crystal & space group & system & method & remark & result \\
\hline
V_O defect in the interface region of a-SiO$_{2}$ on a-InGaZnO$_{4}$ & - & 3.0 Å into the amorphous SiO2 from interface 2, at a site bonded to 2 Si & hybrid DFT (HSE06) & one site in one model; a metastable level; this method missed its lab check; includes rebonding & total mass-weighted displacement, +1/0 15.6 amu^½ Å \\
bare Ru(0001) & - & surface Ru atom (bonded to 9 Ru, and to F of the adsorbate; level with the adsorbate-free surface's top heavy atom; one of 8 alike) beside the adsorbed product of the step WF5* → WF4* + F* (earlier: WF6 dissociates at its bond to F), coverage 0.99 per nm² & r²SCAN+rVV10 & the product may have lower forms & shortest Ru–Ru bond 2.57 Å; longest Ru–Ru bond length 2.72 Å; bond length between surface Ru and adsorbate F 2.28 Å \\
gas-phase reaction Si(nPr)(NMe2)3 → Si(NMe2)3 + nPr & - & - & a collision-limit estimate on PBE0-D3(BJ) & not checked against measurements & log10 of an upper bound on the high-pressure rate constant in s⁻¹ at 200 °C -17.8; log10 of an upper bound on the high-pressure rate constant in s⁻¹ at 300 °C -11.0; log10 of an upper bound on the high-pressure rate constant in s⁻¹ at 400 °C -6.2 \\
Si-I & - & C$_{i}$ defect, charge -1, spin 1/2, about Cs symmetry & r²SCAN on HSE06 geometries & - & summed spin population Σρ(C) 0.02 electrons; summed spin population Σρ(Si) 0.98 electrons \\
free-standing (10-10) film of 3 cation layers cut from hexagonal (P-3m1) La2O3 & - & indexed on a 3.9 × 3.9 × 6.1 Å cell, bare & r²SCAN+rVV10 & not checked against measurements; the k-mesh can miss a band edge & electron affinity from the bulk CBM, averaged over both surfaces 1.25 eV \\
C40 TaSi2 & P6222 & - & RPBE + Boltzmann transport & the same calculation in r2SCAN missed its lab check & a-axis electron mean free path at 295 K, ρλ/ρ$_{ph}$ 4.62 nm; electron mean free path λ along c at 295 K, from the ρλ product and the phonon-limited resistivity 8.47 nm; current-weighted electron mean free path along the a axis at 295 K 5.49 nm; λ$_{e}$ along c (current-weighted, T = 295 K) 11.6 nm \\
reaction Al(C2H5)(Cp)* → Al(Cp)* + C2H5* on Al-terminated γ-TiAl(110) & - & - & rev-vdW-DF2 & the saddle has no imaginary mode on a rigid slab & Al–C distance in the transition state, breaking bond 2.50 Å; net Bader charge of the adsorbate at the transition state -0.94 e; zero-point energy correction to the forward activation energy -0.01 eV \\
bare NiSi(010), in the setting Pnma, whose b is the shortest axis & - & F atom (bonded to Mo; 3.0 Å above the adsorbate-free surface's top heavy atom) of intact adsorbed MoF6, coverage 0.89 per nm² & r²SCAN on r²SCAN+rVV10 geometries & the thin slab distorts; the surface is metastable, as it has a lower form; partly dissociated, with a bond stretched by over 18%; at best metastable, as a reacted form is lower & net Bader charge of the fluorine atom in the ground state -0.62 e; net Bader charge of the core-ionized fluorine atom, core-hole charge included 0.02 e; screening electrons gained by the adsorbate with the core hole (Bader count, which overstates charge transfer) 0.74 \\
α-cristobalite SiO$_{2}$(101) with 4.9 Q3 silanols (single Si-OH) per nm² & - & reaction O-MoCl4* + AlHMe2 → O-MoHCl3* + AlMe2Cl (ligand swap with a co-reactant; following O-H* + MoCl5 → O-MoCl4* + HCl; the grafted Mo is bonded to one O of the surface), 1.63 nm² cell & transition-state theory on HSE06-D3(BJ)//r²SCAN+rVV10 with a CCSD(T) cluster correction & not checked against measurements; a lower path may exist; the products lie above the transition state & log10 of the surface reaction rate constant in s⁻¹, starting from the adsorbed state, at 100 °C 11.5; log10 of the surface reaction rate constant in s⁻¹, starting from the adsorbed state, at 200 °C 11.7; log10 of the surface reaction rate constant in s⁻¹, starting from the adsorbed state, at 300 °C 11.8; log10 of the surface reaction rate constant in s⁻¹, starting from the adsorbed state, at 400 °C 11.9 \\
fluorosilicate glass (SiOF) with 7% F (modelled as Si36F8O68) & - & reaction Si-F + HBr → Si-Br + HF of one molecule with one Si-F bond, at one 1.58 Å bond picked as typical, with the attacked Si bonded to F at 1.58, O at 1.60, O at 1.62 and O at 1.62 Å, and the leaving F to 1 Si & r²SCAN on r²SCAN+rVV10 geometries & barely checked against measurements; the glass is a bond-switching model; probably about 0.2 eV too low, to judge by coupled cluster on molecules & energy of the transition state with respect to the separated reactants (free molecule and glass) 1.94 eV; reaction barrier measured from the molecule's most stable state beside the bond 2.07 eV \\
β-Si3N4 & P63/m & Se on N's site, on the N site with 3 Si neighbours at a mean 1.73 Å, net spin 1 μB at charge +2 and 0 μB at charge +1, in a metastable form at charge +1 & DD-r²SCAN + one-dimensional multiphonon theory with HSE06 coupling & such values missed their lab check badly, and real capture can be far faster & σ$_{p}$ (direct multiphonon, 300 K, q = +1) 3.3e-18 cm² \\
amorphous gallium zinc oxide with an atomic Ga:Zn ratio of 1:2 & - & O atom (bonded to 1 Ga and 3 Zn at 1.86 to 2.21 Å), defect-free, quenched sample 2 & HSE06 on r²SCAN geometries & such values missed their lab check; a learned potential made the glass & ¹⁷O quadrupole coupling constant (C_Q) 1.86 MHz \\
a-HfO$_{2}$ with a surface OH coverage of 6.7 per nm² & - & reaction O-H* + MoCl5 → O-MoCl4* + HCl at a full inhibitor layer of ethanol (bound by EtOH + OH* → C2H5O* + H2O; 5.9 per nm²), less one molecule per cell,, 1.19 nm² cell, gas at 10 Pa & transition-state theory on rev-vdW-DF2//r²SCAN+rVV10 & not checked against measurements; from a constrained structure, not a true saddle; its electronic state is in doubt; one patch of a glass that a learned potential made; the separated products may be too high; with estimated vibrations & log10 of the net rate per site in s⁻¹ at 250 °C, ignoring competing reactions -2.1; log10 of the net rate per site in s⁻¹ at 400 °C, ignoring competing reactions -1.6; log10 of the net rate per site in s⁻¹ at 550 °C, ignoring competing reactions -1.6 \\
pristine molybdenum (110) substrate & - & O atom (in C8H10O2Ru; bonded to C, and to Mo of the surface) of reacted tricarbonyl(2,3-dimethylbutadiene)ruthenium (split into C8H10O2Ru (on Mo) and CO (on Mo)), coverage 0.89 per nm² & r²SCAN ΔSCF on r²SCAN+rVV10 geometries & not checked against measurements; other products may be lower & shift in oxygen 1s binding energy, after addition of the substrate's work function before adsorption, from that of oxygen bonded to carbon in Ru(dmbd)(CO)$_{3}$ vapour -3.80 eV; initial-state part of the O 1s shift (relative to O bonded to C in gaseous Ru(dmbd)(CO)3, after adding the adsorbate-free surface's work function) -0.59 eV; final-state (screening) part of the O 1s shift (relative to O bonded to C in gaseous Ru(dmbd)(CO)3, after adding the adsorbate-free surface's work function) -3.21 eV \\
Ca + Bi system (two neutral atoms in free space) & - & lowest electronic state found, classical scattering by the repulsive part of the potential, Bi striking Ca at rest, by laboratory energy & scalar-relativistic r²SCAN & not checked against measurements & S$_{n}$ at 621 eV 872 eV Å²; S$_{n}$ at 1864 eV 1570 eV Å²; S$_{n}$ at 6214 eV 2750 eV Å²; S$_{n}$ at 18643 eV 4270 eV Å² \\
isolated slab with 5 metal-atom layers built from bulk P21/c ZrO$_{2}$ in the (111) orientation & - & with 4 HF taken up on each face per 49 Å² cell & r²SCAN+rVV10 & not checked against measurements & mean surface M–(μ_1-H$_{2}$O) distance 2.20 Å; ⟨q$_{Bader}$⟩ of μ_1-H$_{2}$O at the surface 0.05 e \\
the gas-phase dissociative ionization e⁻ + SiBrI3 → SiI3⁺ + Br + 2 e⁻ & - & - & PBE0-D3(BJ)//ωB97X-D3(BJ) & not checked against measurements & thermochemical threshold E$_{th}$(0 K) 10.80 eV \\
reaction Ta(N(CH3)2)* + H* → Ta* + HN(CH3)2* on Al-terminated Al3Ta(110) & - & - & harmonic transition-state theory on rev-vdW-DF2 & this method missed its lab check on barriers; the saddle is only one stage's, and another may be higher; DFT didn't follow the whole path & log10 of the forward rate coefficient in s⁻¹ per surface site at 200 °C, for unit coverages of the reactants -0.2; log10 of the forward rate coefficient in s⁻¹ per surface site at 300 °C, for unit coverages of the reactants 2.0; log10 of the forward rate coefficient in s⁻¹ per surface site at 400 °C, for unit coverages of the reactants 3.5; base-10 logarithm of the per-site reverse rate constant in s⁻¹ at 300 °C and unit coverages 7.6 \\
the aqueous cleavage of the Si-Si bond of Si(SiH3)2(OH)-SiH3 (a cluster model of silicon) by F⁻ & - & 1 further explicit water, etchant at 1 mol/L, associative path & ωB97M-V/C-PCM//B3LYP-D4 & this method missed its lab check; in ωB97M-V/SMD it lies below a neighboring minimum, so is no barrier from that side; with so few waters the separated reactants lie too high, so the etchant seems too reactive & TS3 free energy referenced to the free reactants (H transfer, 25 °C) 5.8 kJ mol⁻¹ \\
Mo(C$_{6}$H$_{6}$)$_{2}$ on bare θ-TaN(0001) with an Ta outermost layer & - & coverage 1.12 per nm², intact & vdW-DF2 & the same calculation in r2SCAN+rVV10 missed its lab check; partly dissociated, with a bond stretched by over 18%; the surface is metastable, as it has a lower form & E$_{ads}$ (negative for stable adsorption) -1.90 eV \\
Pca21-phase ZrO$_{2}$ doped with 6.25% Ga and 6.25% Sc (cation-site basis) and containing 3.12% compensating O vacancies (O-site basis) & - & stress-free, one quasi-random Zr28Ga2Sc2O62 cell, single domain, axis 1 the long one and 3 along the polarization as counted from fluorite & r²SCAN+rVV10 & not checked against measurements; the polar phase is strongly distorted & elastic constant C$_{11}$ 311 GPa; elastic constant C$_{22}$ 357 GPa; elastic constant C$_{33}$ 363 GPa; elastic constant C$_{23}$ 123 GPa; elastic constant C$_{13}$ 98 GPa; elastic constant C$_{12}$ 122 GPa \\
vapor-phase ligand metathesis of Ga(CH$_{3}$)$_{3}$ with SiH$_{2}$Cl$_{2}$ giving Ga(CH$_{3}$)$_{2}$Cl and SiH$_{2}$ClCH$_{3}$ & - & - & transition-state theory with Eckart tunneling on ωB97M-V//ωB97X-D3(BJ) & not checked against measurements & log10 k at 100 °C (high-pressure limit, k in cm³ molecule⁻¹ s⁻¹) -28.6; log10 k at 200 °C (high-pressure limit, k in cm³ molecule⁻¹ s⁻¹) -25.7; log10 k at 300 °C (high-pressure limit, k in cm³ molecule⁻¹ s⁻¹) -23.8; log10 k at 400 °C (high-pressure limit, k in cm³ molecule⁻¹ s⁻¹) -22.4 \\
Mg and Zr co-doped wurtzite AlN (16.7% and 16.7% of cation sites, respectively) & - & (0001) film at 0% biaxial strain, one quasi-random Al32Mg8Zr8N48 cell & DFT (LDA) & the same calculation in r2SCAN+rVV10 missed its lab check & squared thickness-mode coupling factor k_t² 20.9 % \\
amorphous oxide with a metal composition of In:Ga:Zn = 2:1:2 & - & O atom (bonded to 1 In and 2 Ga at 1.83 to 2.37 Å), defect-free, quenched sample 3 & HSE06 on r²SCAN geometries & such values missed their lab check; a learned potential made the glass & ¹⁷O quadrupole coupling constant (C_Q) 5.83 MHz \\